DFT results

K<sub>2</sub>IrF<sub>6</sub> (potassium iridium fluoride) (space group P-3m1)
functional: r2SCAN
remark: without LO-TO splitting
top zone-centre optical mode: 609 cm⁻¹